Calculated properties

| Formula | Space group | System | Theory | Remark | Result |
|---|---|---|---|---|---|
| La7YCo3 | P3 | neutral O interstitial, 33-atom cell | HSE06 hybrid DFT | - | density of states within about 0.4 eV of the Fermi level 0.819 states/eV per atom |
| SnPb₂Mg₂S₅ (11-20) surface | R3m | film 5.9 angstroms in thickness | HISS | - | electron affinity 3.68 eV |
| Ba2Ga3Si | Fmmm | neutral Ga-on-Si antisite, 24-atom cell, from the pure elements | DFT (PBEsol) | - | formation energy 0.17 eV |
| Ca₃N | P6₃/mcm | neutral nitrogen vacancy (V_N), 24-atom cell, Ca-rich growth conditions | r2SCAN+D3(BJ)-ATM | doubtful: it includes the strain energy of another functional's geometry | formation energy 0.12 eV |
| Al₈RhRu₃ | C2/m | - | MS-PBEl | - | density of states within about 0.4 eV of the Fermi level 0.318 states/eV per atom |
| ZnAg₃Y₄ (110) surface | P4/mmm | film 10.1 angstroms in thickness | HISS | - | work function 3.43 eV |
| InAl4PSb4 | I-4 | (100) surface, 4.8 Å film | PET-OMAD-S (machine-learned potential) | - | surface energy 0.87 J/m² |
| Ru₂MoZr₃Si₃ | Cm | neutral zirconium vacancy (V_Zr) (site 1 of 2), 27-atom host supercell | r2SCAN+D3(BJ) | - | density of states within about 0.4 eV of the Fermi level 0.510 states/eV per atom |
| AlZr₃N | Cmcm | hafnium replacing zirconium (Hf_Zr) (14-fold site), Hf doping level: 5.56% | r2SCAN meta-GGA | - | density of states within about 0.4 eV of the Fermi level 0.542 states/eV per atom |
| FeCo | - | (110) surface slab, ~8 Å thick, outermost Fe replaced by Mn | DFT (PBEsol) | - | mean distance to the nearest neighbour 2.377 Å; height between the outermost atoms 6.077 Å; distance from a replaced site to the nearest atom of the rest of the film 2.429 Å |
| Rh₅V (010) surface | Cmmm | film 16.9 angstroms in thickness | DFT (PBEsol) | - | density of states within about 0.2 eV of the Fermi level 0.946 states/eV per atom |
| rock salt scandium nitride | - | - | TPSS | - | density of states within about 0.4 eV of the Fermi level 0.035 states/eV per atom |
| MnSi₂ (manganese disilicide) | I4/mmm | (001) face, film 11.0 angstroms in thickness | r2SCAN meta-GGA | - | magnetic moment 0.65 μB per atom |
| Pt₂WMg | P4/mmm | - | optB86b-vdW | - | density of states within about 0.4 eV of the Fermi level 0.509 states/eV per atom |
| AlGa₃P₃As | Pm | mercury replacing aluminum (Hg_Al), 1 out of 4 | HSE06 hybrid DFT | - | calculated widest gap near the Fermi level 1.792 eV; calculated gap between filled and empty levels 0.000 eV |
| NpN | Fm-3m | neutral Np vacancy, 32-atom cell | DFT (PBEsol) | - | density of states within about 0.4 eV of the Fermi level 2.032 states/eV per atom; spin polarisation near the Fermi level 70.23 %; largest spin moment on one atom 2.506 μB |
| MoV₈Ta | C2/m | - | r2SCAN meta-GGA | - | density of states within about 0.4 eV of the Fermi level 1.364 states/eV per atom; energy of mixing from V9Mo and Ta9Mo in the C2/m structure 19.97 meV/atom |
| AuPb₂I₇ (100) surface | P-1 | film 17.3 angstroms in thickness | DFT (PBEsol) | - | electron affinity 4.95 eV |
| In₃N₂P | Imm2 | - | HISS | - | calculated band gap 0.29 eV |
| GaTaO4 | I41md | neutral O vacancy (next to 2 Ga and 1 Ta), 48-atom cell, from the pure elements | HSE06 hybrid DFT | - | formation energy 5.23 eV |
| Ti3NbRu4 | P4/mmm | - | DFT (PBEsol) | without LO-TO splitting | highest zone-center phonon 358 cm⁻¹ |
| Ga₂AgRh₂ | P4/mbm | - | HSE06 hybrid DFT | doubtful: it includes the strain energy of another functional's geometry | formation energy -0.62 eV per atom |
| LiNbO3-type zinc metagermanate | R3c | rhenium replacing germanium (Re_Ge), 1 out of 8 | HISS | - | calculated gap between filled and empty levels 3.352 eV; net spin moment of the cell 3 μB |
| Ga₂NbZr₃C₂ | P3m1 | neutral gallium vacancy (V_Ga) (next to 6 Ga, 3 Nb and 3 Zr), 32-atom host supercell | OFR2 | - | density of states within about 0.4 eV of the Fermi level 0.458 states/eV per atom |
| CsGaBr₄ (cesium tetrabromogallate) | Pnma | neutral bromine vacancy (V_Br) (site 1 of 3), 24-atom host supercell | DD-RSH-CAM | - | calculated gap between filled and empty levels 3.328 eV; net spin moment of the cell 1 μB; largest spin moment on one atom 0.351 μB |
| Rh₂Y₅O₁₂ | C2/m | - | SevenNet-0 (machine-learned potential) | - | volume 13.4 Å³ per atom |
| AlZn₂Ti₅ | I4/mmm | niobium replacing titanium (Nb_Ti) (next to 4 Al and 8 Ti), 1 out of 20 | r2SCAN meta-GGA | - | density of states within about 0.4 eV of the Fermi level 0.969 states/eV per atom |
| Sn₆AuNi₃ (11-20) surface | R-3m | film 8.5 angstroms in thickness | r2SCAN+rVV10 | - | surface energy 1.04 J/m² |
| PbGe₃ | I-42d | - | DFT-LDA | doubtful: it includes the strain energy of another functional's geometry | formation energy 0.15 eV per atom |
| CuZr₄Mg | P4/mmm | neutral zirconium-on-copper antisite (Zr_Cu), 24-atom host supercell | DFT (PBEsol) | - | density of states within about 0.4 eV of the Fermi level 1.015 states/eV per atom |
| CuIr | P4/nmm | - | TASK | - | density of states within about 0.2 eV of the Fermi level 0.610 states/eV per atom; mean Fermi velocity 3.825 10⁵ m/s |
| Ge3NO4F3 | R3 | - | r2SCAN+rVV10 | - | lattice constant a 10.84 Å; lattice constant c 5.060 Å; density 3.415 g/cm³; mean distance to the nearest neighbour 1.629 Å; mean distance from N to its 3 nearest neighbours 1.263 Å |